DFT results

When NbNiSi₂ (niobium nickel silicide) (P4/nmm) is calculated with MACE-MPA-0 (machine-learned potential), the bulk modulus is 175 GPa.
We ran HSE06 hybrid DFT on O-site N (next to 2 Pb) in potassium metaplumbate (K₂PbO₃) (Cmc2₁) (site fraction 1/18) and found that its lattice constant a is 10.72 Å, its lattice constant b is 7.029 Å, its lattice constant c is 6.006 Å, its mean distance from the doped site to its 2 nearest neighbours is 2.242 Å and its change in volume per atom is 0.868 %.
We ran r2SCAN meta-GGA on AgCu2GaTe4 (Amm2) and found that its lattice constant a is 4.260 Å, its lattice constant b is 8.629 Å, its lattice constant c is 11.99 Å, its density is 6.141 g/cm³, its mean distance to the nearest neighbour is 2.566 Å and its mean distance from Ag to its 4 nearest neighbours is 2.713 Å.
When a neutral Ti vacancy (5-fold site) in BaTi2AlO6 (Cm) (30-atom cell) is calculated with DFT (PBEsol) (remark: doubtful: the moment doesn't fit the electron count, so bands are partly filled on this k-mesh), the density of states within about 0.4 eV of the Fermi level is 0.349 states/eV per atom, the spin polarisation near the Fermi level is -11.15 %, the net spin moment of the cell is 0.587 μB and the largest spin moment on one atom is 0.088 μB.
When a neutral Mo vacancy defect in filled beta-manganese Co₂Mo₃N (supercell size: 24 atoms) is calculated with DFT (PBEsol), the density of states within about 0.4 eV of the Fermi level is 0.994 states/eV per atom, the spin polarisation near the Fermi level is -25.65 %, the net spin moment of the cell is 7.314 μB and the largest spin moment on one atom is 1.252 μB.
We ran HSE06 hybrid DFT on BaMgS₂ (barium magnesium sulfide) (Pmmn) and found that its lattice constant a is 4.237 Å, its lattice constant b is 5.045 Å, its lattice constant c is 9.496 Å, its density is 3.694 g/cm³, its mean distance to the nearest neighbour is 2.644 Å and its shortest distance between two atoms is 2.470 Å.
We ran DFT (PBEsol) on the (111) surface of Hf3Si (Pm-3m) (9.7 Å film) and found that its work function is 4.30 eV.
When the (11-20) surface of TlMnAsI6 (P312) (11.0 Å film) is calculated with HSE06 hybrid DFT, the largest spin moment on one atom is 4.496 μB.
We ran DFT-LDA on a neutral Se vacancy defect (next to 2 As) in AlAsSe₃ (C2/m) (30-atom cell, μ_i = μ_i(pure element)) (remark: doubtful: it includes the strain energy of another functional's geometry) and found that its defect formation energy is 1.37 eV.
When the Ca-Ti-In-Ga compound CaTi₂In₂Ga₂ (Imm2) is calculated with r²SCAN+SOC, the density of states within about 0.4 eV of the Fermi level is 0.731 states/eV per atom and the energy of mixing from CaTi2Ga4 and CaTi2In4 in the I4/mmm structure is 33.95 meV/atom.
When a substitutional Br dopant in elemental selenium (Se) (Pm3̄m) (site fraction 1/32) is calculated with r2SCAN meta-GGA, the substitution energy is 0.09 eV.
We ran LAK on a (100) slab of Rb₂AgAuH₆ (rubidium silver gold hydride) (I4/mmm) (thickness t = 5.8 Å) and found that its ionization potential is 5.05 eV.